Cr2Li5O7 (C2/c)
functional: r²SCAN+U+rVV10
ρ: 3.64 g/cc
ΔE vs. competing phases: 29 meV/atom